According to hybrid DFT (HSE06), InGa2PSb2 [Cm] (on the lattice of InGa2AsSb2) has a computed band gap of 0.26 eV.
At the LDA (VWN) level, SrSn4Se5 [Immm, No. 71] shows a computed band gap of 0.19 eV.
According to hybrid DFT (HSE06), CsRbLiInH6 [P3m1, No. 156] has a computed band gap of 2.60 eV.
According to LAK, Rb2CaCl2I2 [I4/mmm, No. 139] (at 3 GPa) has a computed band gap of 4.74 eV.